crystal; symmetry; method; result
La2PdNiSn2; P-6m2, #187; AM05; mean density of states in a window of roughly ±0.2 eV centred on E_F 0.747 states/eV per atom
Hf2TiRu; P4/mmm; TM; "mean density of states in a window of roughly ±0.2 eV centred on E_F 1.266 states/eV per atom; ⟨v_F⟩ 2.919 10⁵ m/s"